We ran r²SCAN+rVV10 on Sn<sub>2</sub>Ag<sub>2</sub>SrTe<sub>4</sub> (space group R-3m, No. 166) and found that its volume is 30.6 Å³/atom.

When GaPt<sub>7</sub> (space group Fm-3m, No. 225) is calculated with DFT (r2SCAN), the volume is 15.3 Å³/atom.